We ran r2SCAN+D3(BJ)-ATM on a Mg5Pd4Sn(110) slab [P4/mmm, #123] (t_film = 8.8 Å) and found that its DOS near E_F (about ±0.2 eV) is 0.354 states/eV per atom. When the (11-20) surface of Ti2Mo3 [R-3m] (6.6 Å film) is calculated with BEEF-vdW, the DOS near E_F (about ±0.2 eV) is 1.175 states/eV per atom. When a neutral Ca-on-In antisite (site 1 of 2) in CaIn2PbBr6 [R3] (30-atom cell, from the pure elements) is calculated with r2SCAN meta-GGA, the defect formation energy is -2.66 eV. We ran HSE06 hybrid DFT on Mn at the Ti position (site 4 of 5) in GeSi2Ti5 [Ama2, #40] (1 out of 20) and found that its DOS near E_F (about ±0.4 eV) is 0.390 states/eV per atom, its spin polarisation in the vicinity of the Fermi level is 0.25 %, its total spin magnetic moment of the cell is 3.143 Bohr magnetons and its largest single-site spin moment (m_max) is 3.913 Bohr magnetons. We ran HSE06 hybrid DFT on a neutral Ir interstitial in IrAl5 [I4/mcm] (48-atom cell) and found that its DOS near E_F (about ±0.4 eV) is 0.213 states/eV per atom. We ran r2SCAN meta-GGA on Mg7Sb [P-6m2, #187] and found that its a is 6.310 angstrom and its c-axis lattice parameter is 5.239 angstrom. When Ag3CuS8Si2Zn2 [P1, #1] is calculated with DFT (PBEsol), the V/N is 19.5 Å³/atom. When P at the N position (site 7 of 7) in CN7V2W6 [P3m1, #156] (with 4.76% phosphorus) is calculated with r2SCAN+SOC, the DOS near E_F (about ±0.4 eV) is 0.428 states/eV per atom. We ran HSE06 hybrid DFT on Sn at the Mg position (13-fold site) in CuInMg4 [C2/c, #15] (1 out of 16) and found that its DOS near E_F (about ±0.4 eV) is 0.331 states/eV per atom. When a Cl5Cs2Tl(100) slab [I4mm, #107] (t_film = 7.7 Å) is calculated with DFT (PBEsol), the VBM depth below vacuum is 7.23 eV. When a CuNiV2(110) slab [P4/mmm, #123] (t_film = 5.3 Å) is calculated with DFT (PBEsol), the DOS near E_F (about ±0.2 eV) is 1.205 states/eV per atom. When a NiPt3(110) slab [Pmmm, #47] (t_film = 4.4 Å) is calculated with r2SCAN meta-GGA, the E_surf is 1.74 J m-2.